DFT results

Calculations on chalcopyrite LiInS2 (I-42d) with DFT (PBEsol) yield a m_e* of 0.29 mₑ.
With DFT (r2SCAN), we obtain for Ag2Cd2In2TeSe5 (P1) (remark: doubtful: the gap is so narrow that the bands may be inverted) a m_e* of 0.06 mₑ.
With DFT-LDA, we obtain for TiSi₃C₄ (P3m1) a m_e* of 0.99 mₑ.
With hybrid DFT (HSE06), we obtain for In₄Al₂NP₅ (Pm) a m_e* of 0.11 mₑ.
Calculations on NaHg₂GaS₄ (I4̄2m) with MS1 yield a m_e* of 0.14 mₑ.
Calculations on YScGa₂O₄Se₂ (I4mm) with AM05 yield a m_e* of 0.23 mₑ.
With r2SCAN+rVV10, we obtain for Sn₂HfSiO₆ (R3) a m_e* of 0.96 mₑ.
Calculations on ordered Mg₀.₂₅Cd₀.₇₅As₂ (C222) with DFT (PBEsol) yield a m_e* of 0.22 mₑ.
With DFT (PBEsol), we obtain for K2Na2MgZn3P4 (Fmm2) a m_e* of 0.15 mₑ.
With hybrid DFT (HSE06), we obtain for HgPb₂Br₄ (C2/m) a m_e* of 0.25 mₑ.
With DFT-LDA, we obtain for CdSn₂I₃Br₃ (Cm) a m_e* of 0.36 mₑ.
Calculations on PbGa₂S₂Se₂ (Cccm) with optB88-vdW yield a m_e* of 0.36 mₑ.
Calculations on Cd₃HgS₃Te (R3m) with DFT (r2SCAN) yield a m_e* of 0.09 mₑ.
With optPBE-vdW, we obtain for SrPb₂SnTe₄ (P2/m) (remark: doubtful) a m_e* of 0.14 mₑ.
Calculations on YLi₅F₈ (I4̄m2) with DFT (PBEsol) yield a m_e* of 0.75 mₑ.
With vdW-DF3-opt1, we obtain for ScGaWO₆ (P3̄1c) a m_e* of 1.10 mₑ.
With DFT (r2SCAN), we obtain for strontium orthosilicate (Fddd) a m_e* of 0.43 mₑ.
With WC, we obtain for Zn₄Hg₂Se₂TeS₃ (C2) a m_e* of 0.06 mₑ.
Calculations on AsSAt (P2₁/m) with DFT-LDA yield a m_e* of 0.14 mₑ.
With N12, we obtain for SnGeSiO6 (P312) a m_e* of 0.28 mₑ.
Calculations on BaMgPt₂O₆ (Amm2) with DFT-LDA yield a m_e* of 1.30 mₑ.
With DFT-LDA, we obtain for CaIn2Te4 (Cccm) (remark: doubtful) a m_e* of 0.27 mₑ.
Calculations on Na₂GaI₃ (Immm) with TASK (remark: doubtful) yield a m_e* of 0.35 mₑ.
With r2SCAN+SOC, we obtain for In₃P₂As (C222) a m_e* of 0.05 mₑ.